Crystal & System & Theory & Remark & Mixing energy relative to isostructural InI and InCl sheets [meV per atom] \\
\hline
In4ICl3 & sheet & PET-OMat-S (machine-learned potential) & doubtful: the cell and its end members may not have kept one structure & 26.97 \\